Computed values

formula; space group; theory; remark; bulk modulus K [GPa]
rhombohedral BiSbSeTe2; R3m, No. 160; PET-OMat-S+D3(BJ) (machine-learned potential); -; 44
cubic tin lead selenide (Sn3PbSe4); Pm-3m, No. 221; PET-OMAD-S (machine-learned potential); -; 49
cubic Al4AsP3; P-43m, No. 215; LAK; -; 86
orthorhombic CdMgAl2Ga2O8; Imm2, No. 44; SevenNet-0 (machine-learned potential); -; 166
cubic Sr-Ca compound SrCa3; Pm-3m, No. 221; LDA; -; 23
orthorhombic GaBNP; Pmn21, No. 31; PET-OMat-S (machine-learned potential); -; 151
cubic lanthanum lutetium nitride (La3LuN4); Pm-3m, No. 221; PET-OMat-S+D3(BJ) (machine-learned potential); -; 135
orthorhombic SnSi2Ge3; Cmc21, No. 36; PET-OMat-S (machine-learned potential); -; 62
GaAlAsSb; P3m1; GGA-PBEsol; -; 61
orthorhombic La2BC3; Amm2, No. 38; SevenNet-0 (machine-learned potential); -; 88
WAsBr; P63mc; PET-MAD-S 1.6+D3(BJ) (machine-learned potential); -; 50
tetragonal Li-Ca-Mg compound LiCaMg2; P4/mmm, No. 123; GGA-PBE; -; 25
YScInN3; Imm2; GGA-PBE; -; 167
orthorhombic Cs3BrI2; Cmmm, No. 65; MACE-MPA-0 (machine-learned potential); -; 10
rhombohedral indium aluminum oxide (InAlO3); R32, No. 155; SevenNet-l3i5 (machine-learned potential); -; 189
trigonal scandium aluminum gallium arsenide (ScAl2Ga3As6); P31m, No. 157; PET-MAD-S 1.6 (machine-learned potential); -; 65
trigonal tungsten aluminum nitride (WAlN2); P3m1, No. 156; PET-OMat-S (machine-learned potential); -; 235
NaLiGa2Te4; I-4; GGA-PBEsol; -; 27
trigonal InGa5P3As3; P31m, No. 157; GFN1-xTB (tight binding); -; 66
TaW2Mo2N5; P-6m2; PET-OMat-S (machine-learned potential); -; 348
monoclinic copper indium aluminum oxide (Cu2InAlO4); C2/m, No. 12; SevenNet-l3i5+D3(BJ) (machine-learned potential); -; 157
tetragonal Ga2AsN; P-4m2, No. 115; PET-MAD-S 1.6 (machine-learned potential); -; 107
ZrHf5C2N4; C2/m; PET-MAD-S 1.6 (machine-learned potential); -; 213
monoclinic SnGeSiN4; Pm, No. 6; PET-OMat-S+D3(BJ) (machine-learned potential); -; 130
Al3GaSbAs3; R3m; GFN1-xTB (tight binding); -; 55
monoclinic cadmium mercury zinc selenide (CdHg2Zn3Se6); Cm, No. 8; Stillinger-Weber (force field); -; 60
monoclinic Zn3Cd2S3Se2; Cm, No. 8; PET-OMat-S (machine-learned potential); -; 57
orthorhombic barium strontium zirconium oxide (BaSrZr2O6); Amm2, No. 38; rigid-ion Morse (force field); doubtful; 160
trigonal magnesium cadmium zinc telluride (MgCdZnTe3); P3m1, No. 156; GGA-PBE; -; 37
monoclinic AlInGa2Cu2O8; Pm, No. 6; MACE-MPA-0 (machine-learned potential); -; 160
orthorhombic Hf3Zr3Si2O16; F222, No. 22; MACE-MPA-0+D3(BJ) (machine-learned potential); -; 242
hexagonal tungsten molybdenum nitride (WMoN2); P63/mmc, No. 194; PET-OMAD-S (machine-learned potential); -; 362